Calculated properties

When a Zn atom (bonded to 4 O; 3.99 Å from the defect) at an O vacancy holding one H (charge +1; as H on metal; the missing O was bonded to 2 In and 1 Ga; nearest metals In at 2.1 Å, In at 2.2 Å, Ga at 2.9 Å, Zn at 3.8 Å and Zn at 4.1 Å) in underdense amorphous InGaZnO4 of density 5.53 g/cm³ is calculated with HSE06 on r²SCAN geometries (remark: such values missed their lab check; a learned potential made the glass), the quadrupole coupling C_Q of ⁶⁷Zn is -24.1 MHz.